Q: What does r2SCAN meta-GGA give for a free-standing [0001] NW (diameter 1.33 nm) of CW in P-6m2 (wire stoichiometry W19C19, 38 atoms in the 1D unit cell) (remark: partly reconstructed from the ideal cut; magnetic here, unlike the bulk, perhaps spuriously)?
A: The mean relative bond-length change Δd/d_0 on relaxing the ideal bulk-truncated structure is -1.5 % and the maximum internuclear distance across the wire is 11.8 Å.

Q: What does PBEsol ΔSCF on r²SCAN+rVV10 geometries give for an S atom (bonded to 2 O, and to O of the surface) of intact adsorbed SO2 on Ir(111)-(2×2) with 0.25 ML of O in fcc sites (θ = 0.98 nm⁻²) (remark: not checked against measurements; a bond of the surface opens)?
A: The E_B(S 2p3/2) + Φ(adsorbate-free surface) − E_B(S 2p3/2 of S bonded to 2 O in gas-phase SO2) is -3.33 eV.

Q: What does r²SCAN on HSE06 geometries give for a F–Al defect pair (F_{O}–Al_{Si}) in alpha-quartz O2Si in P3221 (charge +1, spin 1/2, about C1 symmetry, nucleus: Si with 4 O at 1.60 to 1.63 Å, 3.65 Å from the atom with the most spin) (remark: HSE06, which gave the structure, may spread the hole too far)?
A: The spin-up minus spin-down electron count in the atom's Voronoi cell is -0.006 electrons.

Task: estimate the r2SCAN meta-GGA result for an O atom (bonded to 3 In; 3.08 Å from the defect) at an O vacancy (charge +2; the missing O was bonded to 1 In and 2 Ga; nearest metals Ga at 2.0 Å, Ga at 2.1 Å, In at 2.2 Å, Ga at 3.2 Å and In at 3.2 Å) in In-Ga-O in the amorphous phase (In:Ga at. ratio 3:1) (remark: not checked against measurements; a learned potential made the glass; without the cell's charged background, about 0.2 eV higher per unit of positive charge; with the core hole its sign may differ).
Answer: ΔE_B(O 1s, initial state) with respect to the pristine-film O average -0.22 eV and initial-state oxygen 1s core-electron binding energy minus that of the same atom without the defect 0.47 eV

Task: estimate the r²SCAN-D4/SMD//B3LYP-D4 result for the aqueous-phase oxidation of Ge(SiH3)(OH)2-SiH3 (a model cluster for SiGe) with H2O2 at the Ge-Si bond (1 M etchant, +4 explicit H2O, multi-step oxidation) (remark: this method missed its lab check; ωB97M-V's barriers for Ge and SiGe are far above those from measured etch rates).
Answer: Gibbs free energy of activation ΔG‡ at 25 °C for the greatest climb from the reactants or any previously reached minimum 61.6 kJ/mol and log10 of the pseudo-first-order Eyring rate constant per bond in s⁻¹ at 25 °C and 1 mol/L etchant 2.0

Q: What does CCSD(T)//ωB97X-D3(BJ) give for the gas-phase dissociation NHtBu → (CH3)2CNH + CH3 (parent molecule: tert-butylaminyl radical) (remark: not checked against measurements)?
A: The bond dissociation energy (BDE) at 0 K is 0.59 eV.

Q: What does harmonic transition-state theory on optB88-vdW//rev-vdW-DF2 give for the reaction CH3NH* → CH3N* + H* on Si-terminated TiSi(210) (axes b < c < a) (remark: the same calculation in rev-vdW-DF2 missed its lab check on barriers)?
A: The log10 k_fwd (s⁻¹) at 200 °C is 6.2, the log10 k_fwd (s⁻¹) at 300 °C is 7.5, the log10 k_fwd (s⁻¹) at 400 °C is 8.3 and the log10 of the reverse rate coefficient in s⁻¹ per surface site at 300 °C, for unit coverages of the reacting species is 1.7.

Task: estimate the harmonic transition-state theory on r²SCAN+rVV10//rev-vdW-DF2 result for AlH3I* → AlH2I* + H* on Al/Sc-terminated Al3Sc(111) (remark: the same calculation in rev-vdW-DF2 missed its lab check on barriers; a pose with a barely broken bond is lower; the saddle has no imaginary mode on a rigid slab).
Answer: log10 k_fwd (s⁻¹) at 200 °C 12.2, log10 k_fwd (s⁻¹) at 300 °C 12.2 and log10 k_fwd (s⁻¹) at 400 °C 12.3

Q: What does r2SCAN meta-GGA give for a Mo-on-In substitution in cubic In2O3 (lowest-energy structure taken separately for each charge) (remark: the supercell may bias an open shell's anisotropy; not checked against measurements)?
A: The algebraically smallest eigenvalue of P_ij, the elastic dipole tensor, in the +1 charge state with E_F at the valence-band edge (positive if the crystal expands) is -4.6 eV, the middle eigenvalue of the elastic dipole tensor, charge state +1, E_F at the valence band maximum (positive for lattice expansion) is -3.9 eV and the largest elastic dipole eigenvalue at charge +1, Fermi energy at the valence-band maximum (positive if the lattice expands) is -3.0 eV.

Q: What does PW6B95-D3(BJ)//ωB97X-D3(BJ) give for the abstraction reaction In(CH3)3 + CH3 → In(CH2)(CH3)2 + CH4 in the gas phase?
A: The enthalpy of reaction at 298 K is -21.5 kJ/mol.

Q: What does r2SCAN meta-GGA give for CsCl-type RuAl(110) with an ordered adlayer of one O atom per primitive surface cell (primitive surface cell) (remark: not checked against measurements; the layer's order was imposed; the layer has no moiré or disorder to scatter from)?
A: The interband reflection probability of electrons is 0.30.

Q: What does transition-state theory on optB88-vdW//r²SCAN+rVV10 give for MoOCl4 adsorbed on a full inhibitor layer of bis(dimethylamino)dimethylsilane (bound by SiMe2(NMe2)2 + H* → SiC4H12N* + C2H7N; 1.8 per nm²), less one molecule per cell, on amorphous Al2O3 with 7.2 OH/nm² (simulation cell cross-section 1.11 nm²) (remark: not checked against measurements; one patch of a glass that a learned potential made; the slab has a lower form; with estimated vibrations)?
A: The Arrhenius E_a for molecular desorption at 400 °C is 1.00 eV, the log10(k_des/s⁻¹) for molecular desorption at 250 °C is 7.9, the log10(k_des/s⁻¹) for molecular desorption at 400 °C is 10.1 and the log10(k_des/s⁻¹) for molecular desorption at 550 °C is 11.4.

Task: estimate the RPBE//rev-vdW-DF2 result for the loss of one H atom from adsorbed HCO to the Mo(321) surface, leaving CO* and H*.
Answer: activation energy (E_a) relative to the adsorbed reactant state 0.64 eV

Task: estimate the r²SCAN+rVV10 result for a surface O atom (bonded to 2 H and Hf; 0.2 Å above the adsorbate-free surface's top heavy atom) beside intact adsorbed HfI4 on hydroxylated monoclinic HfO2 (-111) facet with 2.3 terminal OH and 2.3 μ-OH groups per nm² (θ = 0.76 nm⁻²) (remark: at best metastable, as a reacted form is lower; a bond of the surface opens).
Answer: O–H bond length 0.97 Å and O–Hf bond length 2.26 Å

Q: What does ωB97M-V//ωB97X-D3(BJ) give for the gas-phase dissociative ionization e⁻ + AuCl(PH3) → AuCl⁺ + PH3 + 2 e⁻ (remark: not checked against measurements)?
A: The 0 K thermochemical limit for the reaction is 12.54 eV.

Q: What does DFT (PBEsol) give for Ge-substituted rutile TiO2 (1 Ge_Ti per 8-f.u. cell) (epitaxial (001) film, -2% in-plane biaxial strain, C2/m symmetry) (remark: not checked against measurements)?
A: The strain-induced energy change ΔE from the zero-stress state is 27.8 meV per formula unit and the mean in-plane stress σ_∥ (tension positive) is -7.5 GPa.

Task: estimate the B2GP-PLYP-D3(BJ)//ωB97X-D3(BJ) result for the gas-phase dissociative electron attachment e⁻ + Hdmpd → (CH3)2CCHCCH2 + CH3⁻ (parent molecule: 2,4-dimethyl-1,3-pentadiene) (remark: not checked against measurements).
Answer: 0 K thermochemical limit for the reaction 3.70 eV

Task: estimate the ωB97X-D3(BJ) result for gaseous TaFCl4⁺ (doublet, cation of: tetrachlorofluorotantalum).
Answer: minimum Hirshfeld atomic spin population ρ_s(Cl) 0.00 and max. Hirshfeld spin on any one Cl atom 0.50

Task: estimate the RPBE//rev-vdW-DF2 result for the reaction CH3N(CH3)CH2C(CH2)O* → CH3N(CH3)CHC(CH2)O* + H* on Ni-terminated δ-Ni2Si(100) (axes b < a < c).
Answer: activation energy (E_a) relative to the adsorbed reactant state 0.90 eV

Q: What does r²SCAN with half a core hole give for an O atom (neighbours Ga at 1.85 Å (which has 4 O), Ga at 1.87 Å (4 O), In at 2.14 Å (5 O)) in amorphous In-Ga-Zn oxide (In:Ga:Zn = 1:2:1) (defect-free, quenched sample 1, 1 eV broadening, energy scale calibrated to ZnO's measured peak) (remark: not checked against measurements; a learned potential made the glass)?
A: The O K-edge peak absorption cross section (single peak) is 1.55 Mb.

Q: What does HSE06 on r²SCAN geometries give for a Zn atom (bonded to 4 O and 1 H; to 5 O without the defect; 1.75 Å from the defect) at interstitial H (charge -1; as H on metal; nearest metals Zn at 1.6 Å, Zn at 1.8 Å, Ga at 2.6 Å, Zn at 2.7 Å and In at 3.2 Å) in non-crystalline InGaZnO4 (remark: such values missed their lab check; a learned potential made the glass; usually not the lowest form at this charge)?
A: The ⁶⁷Zn quadrupole coupling constant (C_Q) is -15.1 MHz.

Task: estimate the r²SCAN+rVV10//rev-vdW-DF2 result for the reaction cyclo[CH(SiCl)CHCHCHCH]* → (Cp)* + SiCl* on Si-terminated TaSi2(10-12) (remark: not checked against measurements).
Answer: reaction energy with each species adsorbed separately -0.14 eV

Task: estimate the optB88-vdW//rev-vdW-DF2 result for CH2C adsorbed on the (110) facet of Al3Ti with Al as the terminating layer (remark: the same calculation in rev-vdW-DF2 missed its lab check).
Answer: E_f (vs. CH4(g), H2(g)) 2.23 eV

Task: estimate the r2SCAN meta-GGA result for a Sb-on-Ce substitution in fluorite CeO2.
Answer: r_min(Sb–O), charge state q = +1 1.97 Å and distance of the Sb atom from the lattice site, charge +1 0.19 Å